compound  space group  theory  theoretical least direct gap [eV]
Cs2SrCdBr6  I4/m  HSE06  4.57